Task: estimate the r2SCAN+rVV10 result for orthorhombic Rb<sub>2</sub>PtS<sub>2</sub> (011) covered by orthorhombic AlGaN<sub>2</sub> (010) [wurtzite (10-10)].
Answer: work of separation 0.56 J/m², shortest distance across 2.49 Å and interface dipole 1.91 eV

Q: What does r2SCAN+rVV10 give for tetragonal silver aluminum sulfide (101) covered by α-Al (110) (remark: this method failed a lab check: work of separation)?
A: The work of separation is 1.36 J/m².